Formula; Symmetry; System; Method; Substitution energy [eV]
tetragonal LaCoIn5; P4/mmm, no. 123; Y replacing La, 1 in every 4 substituted; r2SCAN; 0.18